DFT results

DFT-r2SCAN run on SrZrF6 [Cmme], (201) surface, ending in 2 F over 2 F and 2 F finished: E_surf = 0.46 J m-2
r2SCAN+rVV10 run on TiTe4(1 0 0) surface [#124], Te termination above Te and Ti finished: E_surf = 0.40 J m-2
DFT-r2SCAN run on B2 TiPt(1 0 0) surface, a half-occupied layer of Pt termination above Ti finished: E_surf = 1.50 J m-2
r2SCAN+rVV10 run on MgHg3Te4(0 1 0) surface [#31], Hg2Te2 termination above MgHgTe2 finished: E_surf = 0.23 J m-2
DFT-r2SCAN run on RhAs3(1 0 0) surface [#204], a half-occupied layer of As termination above As and Rh finished: E_surf = 1.25 J m-2
r2SCAN+rVV10 run on Ca10Bi4O3(1 0 3) surface [#139], a half-occupied layer of Ca termination above CaO finished: E_surf = 0.60 J m-2
r2SCAN+rVV10 run on C16H20CoN14S2(1 0 1) surface [#2], S termination above H, a half-occupied layer of H4N2, 2 C, C2HN and H finished: E_surf = 0.16 J m-2
DFT-r2SCAN run on Ca5Si2O8(CO3) [P21/c], (10-1) surface, ending in 2 Ca over CaO2 finished: E_surf = 0.98 J m-2
r2SCAN+U+rVV10 run on CsMnI3 [P63/mmc], (11-20) surface, ending in half a plane of CsMnI over 2 I finished: E_surf = 0.29 J m-2
r2SCAN+rVV10 run on Cd2Zn2Te3Se(3 0 -1) surface [#5], ZnTe termination above Cd2TeSe finished: E_surf = 0.42 J m-2
DFT-r2SCAN run on Laves phase Mg2Cu3Si(10-11) surface, a half-occupied layer of Si termination above MgCu finished: E_surf = 1.51 J m-2
DFT-r2SCAN run on AuSn(0 0 1) surface [#62], AuSn termination above AuSn finished: E_surf = 0.58 J m-2